HSE06 gives CaScLi2Ga2 [P-3m1] (remark: without LO-TO splitting) an ω_max(Γ) of 400 cm-1.